N on O's site in a stack of orthorhombic Hf0.5Zr0.5O2 between W(001) electrodes with 6.0 more O per nm², in the interfacial atomic layer of the electrode at interface 1, 1 W and 2 Zr nearest neighbours, areal density 7.5×10¹³ cm⁻²
functional: DFT-HSE06
remark: one site in one model; the defect moves or rebonds away from this site; includes another atom's leaving its site; includes a wider rearrangement of the stack; not checked against measurements
formation energy with the electron reservoir at the electrode Fermi level and N2 and O2 molecules as the atomic reservoirs: 2.03 eV

La on Hf's site in a stack of amorphous HfO2 between W(110) electrodes with 6.2 more O per nm², 9.1 Å from the electrode's outer plane at interface 2, in the amorphous HfO2, at a site bonded to 7 O, 8.8×10¹³ per cm²
functional: DFT-r2SCAN
remark: one site in one model; includes a wider rearrangement of the stack; not checked against measurements
E^f(EF = EF,electrode) with μ_La from dhcp La and μ_Hf from hcp Hf: -1.23 eV